Computed values

| Crystal | Space group | System | observed | Method | Remark | Electron affinity [eV] |
|---|---|---|---|---|---|---|
| SrH2S2 | P-3m1 | sheet, 1 layer | - | r2SCAN+D3(BJ) | - | 0.95 |
| tetragonal BiMgBaH(101) surface | P4/nmm, No. 129 | d_slab = 8.4 Å | - | r²SCAN | - | 3.13 |
| trigonal barium nitride hydride(11-20) surface | P-3m1, No. 164 | d_slab = 9.6 Å | - | HSE06 | - | 1.01 |
| monoclinic GaIn5As2Sb4(100) surface | C2, No. 5 | d_slab = 6.7 Å | - | HISS | - | 4.32 |
| Cs2IrCl4Br2 | I4/mmm | (101) surface, 11.9 Å film | - | r²SCAN | - | 5.63 |
| tetragonal Zn2CdPbSe4(100) surface | I-4, No. 82 | d_slab = 12.2 Å | - | vdW-DF2 | doubtful: the cells may differ in a second way, such as a distortion that only some of them made, so their differences needn't come from the stated change | 4.71 |
| HfMo2O8 | - | sheet | - | WC | - | 5.36 |
| orthorhombic Cd2MgSSe2(100) surface | Imm2, No. 44 | d_slab = 12.6 Å | - | PBEsol+D3(BJ) | - | 4.27 |
| rhombohedral GaYSe2(11-20) surface | R-3m, No. 166 | d_slab = 6.0 Å | - | r²SCAN | - | 3.56 |
| SbAlTe3 | P21/m | (010) surface, 8.1 Å film | - | HSE06 | - | 3.94 |
| cubic RhKCs2F6(110) surface | Fm-3m, No. 225 | d_slab = 9.6 Å | - | HSE06 | - | 1.81 |
| ReMo3TaS10 | - | two-dimensional crystal | - | HISS | - | 4.63 |
| monoclinic NbTlOF4(100) surface | C2, No. 5 | d_slab = 4.6 Å | - | HISS | - | 3.55 |
| tetragonal ordered SrSe0.8Te0.2(100) surface | I4/m, No. 87 | d_slab = 5.0 Å | - | PBEsol | - | 2.08 |
| AgCuHgSiS4 | I-4 | (100) surface, 5.5 Å film | - | r²SCAN | - | 4.67 |
| h-boron nitride | P6_3/mmc, No. 194 | two-dimensional crystal, 1-layer slab | BN (cubic, F-43m): electron affinity -0.3 eV | r²SCAN | - | 0.80 |
| Pb2CdSnTe4 | R3m | (11-20) surface, 11.2 Å film | - | MS1 | - | 4.03 |
| monoclinic Sr2ZnPBi(010) surface | P2_1/m, No. 11 | d_slab = 8.9 Å | - | r²SCAN | - | 2.98 |
| trigonal Nb3TeI7 | P3m1, No. 156 | two-dimensional crystal, 3 layers thick | - | rev-vdW-DF2 | doubtful | 4.20 |
| monoclinic ordered In0.8Al0.2P0.4As0.6(010) surface | Cm, No. 8 | d_slab = 6.3 Å | - | HISS | - | 4.46 |
| monoclinic ZrCu2SSeTe(001) surface | C2/m, No. 12 | d_slab = 14.0 Å | - | HSEsol | - | 3.70 |
| SiS | Cmc21 | sheet, 2 layers | - | HSE06+D3 | - | 4.46 |
| monoclinic ordered In0.25Ga0.75Se0.75S0.25 | Pm, No. 6 | two-dimensional crystal, 1-layer slab | - | r2SCAN+D3(BJ) | doubtful | 3.89 |
| orthorhombic ZrSSe(010) surface | Pnma, No. 62 | d_slab = 7.7 Å | - | HSE06 | - | 4.37 |